BaScRhO6 (P-31c), under biaxial strain of -3% in the (0001) plane | PET-OMat-S (machine-learned potential) | volume: 15.5 Å³ per atom